PBEsol on rescaled r²SCAN geometries run on AlIr (No. 221), chlorine trapped by the aluminum vacancy (remark: not checked against measurements; the real crystal is probably full of vacancies, unlike this ideal one; the small cell strains the interstitial, raising its energy) finished: log10 of the vacancy concentration per host atom required to trap 50% of the Cl at 100 °C = -58.0, log10 of the vacancy concentration per host atom required to trap 50% of the Cl at 400 °C = -32.2, log10 of the vacancy concentration per host atom required to trap 50% of the Cl at 800 °C = -20.2
r²SCAN+rVV10 on rescaled r²SCAN geometries run on Al₃Ti (No. 139), chlorine trapped by the aluminum vacancy, the lowest of the inequivalent Al sites (remark: not checked against measurements) finished: log10 of the vacancy concentration per host atom required to trap 50% of the Cl at 100 °C = -68.6, log10 of the vacancy concentration per host atom required to trap 50% of the Cl at 400 °C = -38.2, log10 of the vacancy concentration per host atom required to trap 50% of the Cl at 800 °C = -24.2
RPBE on rescaled r²SCAN geometries run on TaN (P-62m), Cl trapped at a vacancy of N (remark: not checked against measurements; the small cell strains the interstitial, raising its energy) finished: log10 of the vacancy concentration per host atom required to trap 50% of the Cl at 100 °C = -43.9, log10 of the vacancy concentration per host atom required to trap 50% of the Cl at 400 °C = -24.2, log10 of the vacancy concentration per host atom required to trap 50% of the Cl at 800 °C = -15.0
r2SCAN run on AlRu (No. 221), chlorine trapped by the aluminum vacancy (remark: not checked against measurements; the lone vacancy reconstructs, with one Ru atom moved from its own site to a site of Al) finished: log10 of the vacancy concentration per host atom required to trap 50% of the Cl at 100 °C = -56.5, log10 of the vacancy concentration per host atom required to trap 50% of the Cl at 400 °C = -31.3, log10 of the vacancy concentration per host atom required to trap 50% of the Cl at 800 °C = -19.7
RPBE on rescaled r²SCAN geometries run on AlCo (No. 221), chlorine trapped by the cobalt vacancy (remark: not checked against measurements; run without spin, though r2SCAN would give the crystal moments; the small cell strains the interstitial, raising its energy) finished: log10 of the vacancy concentration per host atom required to trap 50% of the Cl at 100 °C = -48.4, log10 of the vacancy concentration per host atom required to trap 50% of the Cl at 400 °C = -27.3, log10 of the vacancy concentration per host atom required to trap 50% of the Cl at 800 °C = -17.5